Computed values

Formula	Case	Theory	Remark	Result
gaseous ZrCl3(OSiH3)	name: trichloro(siloxo)zirconium	ωB97M-V//ωB97X-D3(BJ)	not checked against measurements	vertical ionization energy 11.63 eV; adiabatic ionization energy 10.88 eV; vertical electron affinity 0.53 eV; adiabatic electron affinity 1.32 eV; anion vertical detachment energy 2.19 eV
gaseous InClBr2	name: dibromochloroindium	r2SCAN-D4//ωB97X-D3(BJ)	not checked against measurements	vertical ionization energy 10.37 eV; adiabatic ionization energy 10.15 eV; vertical electron affinity 1.26 eV; adiabatic electron affinity 2.53 eV; anion vertical detachment energy 3.39 eV
gaseous IrF4	name: iridium tetrafluoride	PBE0-D3(BJ)//ωB97X-D3(BJ)	not checked against measurements	vertical ionization energy 12.33 eV; vertical electron affinity 3.78 eV; adiabatic electron affinity 4.08 eV; anion vertical detachment energy 4.43 eV
gaseous Cu(CO)2	name: dicarbonylcopper	ωB97M-V//ωB97X-D3(BJ)	not checked against measurements	vertical ionization energy 6.02 eV; adiabatic ionization energy 5.82 eV; vertical electron affinity 0.57 eV; adiabatic electron affinity 0.66 eV; anion vertical detachment energy 0.76 eV
gaseous PtMe3	name: trimethylplatinum	B2GP-PLYP-D3(BJ)//ωB97X-D3(BJ)	not checked against measurements	vertical ionization energy 7.34 eV; adiabatic ionization energy 6.41 eV; vertical electron affinity 1.05 eV; adiabatic electron affinity 1.97 eV; anion vertical detachment energy 2.84 eV
gaseous TiCl3(NH3)	name: amminetrichlorotitanium	PBE0-D3(BJ)//ωB97X-D3(BJ)	not checked against measurements	vertical ionization energy 7.77 eV; adiabatic ionization energy 7.38 eV; vertical electron affinity 0.84 eV; adiabatic electron affinity 1.38 eV; anion vertical detachment energy 1.92 eV
gaseous InF3(PMe3)	name: trifluoro(trimethylphosphine)indium	ωB97M-V//ωB97X-D3(BJ)	not checked against measurements	vertical ionization energy 10.63 eV; adiabatic ionization energy (the cation is in loosely held pieces) 8.98 eV; adiabatic electron affinity 1.06 eV; anion vertical detachment energy 2.52 eV
gaseous BI	name: boron monoiodide	PBE0-D3(BJ)//ωB97X-D3(BJ)	-	vertical ionization energy 9.26 eV; adiabatic ionization energy 9.05 eV